DFT results

PtZrHfTe6 [P3m1] | HSE06+D3(BJ) | average DOS within approximately ±0.4 eV of the Fermi level 0.173 states/eV per atom
(001) B19′ TiNi surface, 4.6 Å slab | rMS-RPBEl | computed E_g 0.00 eV; vs observed: bulk TiNi (martensite, P21/m): band gap = 0 eV (metallic, no gap)